First-principles data

GeNb2Ta3 (No. 65) | DFT-LDA (remark: doubtful: it includes the strain energy of another functional's geometry) | energy of mixing from Nb5Ge and Ta5Ge in the Cmmm structure: 5.509 meV/atom
Bi2PSn4(10-11) slab (No. 166), film thickness 3.7 Å | HSE | computed band gap: 0.00 eV
tetragonal SrTiO3 (I4/mcm), Mg substituting for Sr, 1 in 8 | r²SCAN | substitution energy: 3.09 eV
In14Ni3Pd3 (No. 160), Pb_In (next to 4 In and 3 Ni), 1 of 28 replaced | r²SCAN-L (remark: doubtful: the k-mesh, or the interpolation on it, may be too coarse) | density of states within about 0.4 eV of the Fermi level: 0.250 states/eV per atom